| Crystal | Space group | Theory | Rigidity modulus [GPa] | Tensile modulus [GPa] |
|---|---|---|---|---|
| NiUSe3 | Pnma | r²SCAN | 30 | 77 |